gas-phase reaction Rh(MeCp)(cod) + H2 → RhH(cod) + MeCpH, cod: 1,5-cyclooctadiene / ωB97M(2)//PBE0-D3(BJ) (remark: not checked against measurements; the saddle lies below the separated products; oxidative addition wasn't searched) / single-step enthalpy barrier at 298 K from separated reactants: 173.2 kJ mol⁻¹
gas-phase reaction Sc(NMe2)3 + H2O → Sc(NMe2)2(OH) + HNMe2 / CCSD(T)//ωB97M-V (remark: not checked against measurements; the saddle lies below the separated products; the reactants first form a complex; the barrier from the reactants' complex may be much higher) / single-step enthalpy barrier at 298 K from separated reactants: -90.8 kJ mol⁻¹
the gas-phase reaction La(NHMe)3 → LaH(NHMe)2 + HN=CH2 / CCSD(T)//PBE0-D3(BJ) (remark: not checked against measurements; the saddle lies below the separated products) / ΔH‡ (298 K), one step: 120.3 kJ mol⁻¹
the gas-phase reaction TiEt(OMe)3 → TiH(OMe)3 + C2H4 / ωB97M-V//PBE0-D3(BJ) (remark: not checked against measurements) / ΔH‡ (298 K), one step: 154.1 kJ mol⁻¹ / Gibbs activation energy of the one-step reaction at 298 K and 1 bar: 161 kJ mol⁻¹ / Gibbs activation energy of the one-step reaction at 500 K and 1 bar: 163 kJ mol⁻¹ / Gibbs activation energy of the one-step reaction at 700 K and 1 bar: 165 kJ mol⁻¹